Simulation summary

| Compound | Case | measured | Method | Remark | Result |
|---|---|---|---|---|---|
| HgCdTe<sub>2</sub> (112) [zincblende (110)]/AgInTe<sub>2</sub> (110) junction, coincidence cell 3 | - | - | HSE | not checked against measurements | hole barrier from HgCdTe<sub>2</sub> into AgInTe<sub>2</sub> -0.07 eV; electron barrier from AgInTe<sub>2</sub> into HgCdTe<sub>2</sub> -0.41 eV |
| a-Ta<sub>0.6</sub>Ti<sub>0.4</sub>O<sub>2.3</sub> deposited on InGaAs<sub>2</sub> | - | - | r²SCAN | a learned potential made the glass; this method failed its lab check | insulator density 5.520 g/cm³; high-frequency dielectric constant of the insulator 4.055 |
| Mo<sub>5</sub>Si<sub>3</sub>/InGaAs<sub>2</sub> (001) Schottky junction | - | - | r²SCAN with HSE06 band edges | this method failed its lab check | electron barrier height -0.01 eV; hole barrier height 0.53 eV |
| YNiBi (110)/Mg<sub>2</sub>Si (110) junction | - | - | r²SCAN+rVV10 with HSE06 band edges | - | hole barrier from YNiBi into Mg<sub>2</sub>Si 0.60 eV; electron barrier from Mg<sub>2</sub>Si into YNiBi 0.28 eV |
| Fm-3m ZrO2(111) on Fm-3m LaP(100) | - | - | r²SCAN+rVV10 with HSE06 band edges | - | hole barrier from ZrO<sub>2</sub> into LaP -3.56 eV; electron barrier from LaP into ZrO<sub>2</sub> 1.36 eV |
| HfN (100)/hexagonal C (0001) | - | - | r²SCAN+rVV10 | - | ideal work of separation (W<sub>sep</sub>) 1.04 J m-2; minimum atom–atom distance between film and substrate 2.60 Å; work function of HfN minus that of C -1.75 eV |
| vertical ZrSSe/PtSeS heterostructure of monolayers | - | - | r²SCAN+rVV10 | - | interlayer binding energy per unit area 14.38 meV Å⁻²; interlayer distance 3.339 Å; interlayer dipole step -0.01 eV |
| Ge/Si(001) heterojunction with Pb on an interfacial Ge or Si site | at a coverage of 1.69 × 10¹⁴ atoms cm⁻² | - | r²SCAN | - | substitutional impurity energy in the bulk of the silicon, referenced to the principal interfacial site 0.08 eV; relative energy ΔE (Si site, Si atomic layer 6, main interface site = 0) 0.08 eV; solute energy relative to the main interface site (Si site, third atomic layer on the Si side) 0.07 eV; energy change on moving the impurity from the main interface site to a substitutional site in the first silicon atomic layer 0.03 eV; energy change on moving the impurity from the main interface site to a substitutional site in the first germanium atomic layer 0.07 eV; ΔE (substituting for Ge in Ge atomic layer 2, relative to the main interface site) 0.00 eV |
| YGa<sub>2</sub>/6H-SiC (000-1) Schottky junction | - | - | r²SCAN | - | interfacial energy 1.70 J m-2 |
| Er<sub>3</sub>Si<sub>5</sub>/Si (001) Schottky junction, with La segregated at the interface | - | - | r²SCAN with HSE06 band edges | this method failed its lab check; 4f levels left out | electron barrier height 0.12 eV; hole barrier height 0.99 eV |
| amorphous Si0.6Ti0.4O1.22N0.52 on GaN | - | - | r²SCAN with hybrid band edges | a learned potential made the glass | hole barrier from GaN into Si<sub>0.6</sub>Ti<sub>0.4</sub>O<sub>1.22</sub>N<sub>0.52</sub> 0.053 eV |
| Al<sub>0.125</sub>In<sub>0.875</sub>P–InP<sub>0.6875</sub>As<sub>0.3125</sub> heterointerface, pseudomorphic on InP(001) | - | - | HSE06+SOC | - | electron barrier from Al0.125In0.875P into InP0.6875As0.3125 -0.323 eV; hole barrier from Al0.125In0.875P into InP0.6875As0.3125 -0.230 eV; calculated band gap of Al0.125In0.875P 1.573 eV; calculated band gap of InP0.6875As0.3125 1.020 eV |
| Sr (111)/MoB (112) (α-MoB type) stack | - | - | r²SCAN+rVV10 | - | separation work 2.13 J m-2; min(W<sub>sep</sub>, 2γ_metal) 0.86 J m-2; θ<sub>c</sub> 0 degrees; interfacial distance 2.32 Å |
| Be/InAlAs<sub>2</sub> (110) Schottky junction | - | - | r²SCAN | - | interfacial energy 1.68 J m-2 |
| Fm-3m MgO(100) on F-43m SiC(110) | - | the interface of MgO with SiC (4H): valence band offset = 3.65 eV (in size, 8 degree miscut substrate, photoemission), conduction band offset = 0.92 eV (in size, 8 degree miscut substrate, photoemission) | r²SCAN+rVV10 with HSE06 band edges | - | hole barrier from MgO into SiC -2.02 eV; electron barrier from SiC into MgO 2.45 eV |
| P4/mmm PdHg(101) on P-421m AgYTe2(100) | - | - | r²SCAN+rVV10 | - | minimum atom–atom distance between film and substrate 2.63 Å; dipole potential step across the interface -0.68 eV |
| Ag<sub>3</sub>Sn (001)/CuBSe<sub>2</sub> (110) | - | - | r²SCAN+rVV10 with HSE06 band edges | this method failed a lab check: a barrier's change between two metals on one substrate | electron barrier height 1.52 eV; hole barrier height 0.82 eV |
| TaMoN/InGaP<sub>2</sub> (001) Schottky junction | - | - | r²SCAN with HSE06 band edges | this method failed its lab check | electron barrier height 0.69 eV; hole barrier height 1.04 eV |
| Hf<sub>2</sub>Ge (101)/VH<sub>2</sub> (111) | - | - | r²SCAN+rVV10 | - | ideal work of separation (W<sub>sep</sub>) 2.49 J m-2; minimum atom–atom distance between film and substrate 2.00 Å; work function of Hf<sub>2</sub>Ge minus that of VH<sub>2</sub> -1.03 eV |
| Cu (111)/monoclinic Ga<sub>2</sub>O<sub>3</sub> (100) | - | - | r²SCAN+rVV10 | this method failed a lab check: work of separation | ideal work of separation (W<sub>sep</sub>) 0.82 J m-2 |
| cubic ZrO<sub>2</sub> (110)/Cu (110) | - | - | r²SCAN+rVV10 | it rests on a soft mode; this method missed its lab check | out-of-plane static ε<sub>r</sub> of the film 36.5 |
| Au (111)/rhombohedral LaAlO<sub>3</sub> (11-20) | - | - | r²SCAN+rVV10 | - | minimum atom–atom distance between film and substrate 2.33 Å; dipole potential step across the interface 0.92 eV |
| ZrNi<sub>2</sub>Si<sub>2</sub>/β-Ga<sub>2</sub>O<sub>3</sub> (001) Schottky junction | - | - | r²SCAN with HSE06 band edges | this method failed its lab check | electron barrier height 0.24 eV; hole barrier height 3.94 eV |
| crystalline Mo<sub>3</sub>Ni/a-ZrO<sub>2</sub> interface | - | - | r²SCAN | a learned potential made the glass | vacuum work function of the separated metal slab 4.499 eV; unrelaxed interfacial separation energy per unit area 2.660 J m-2 |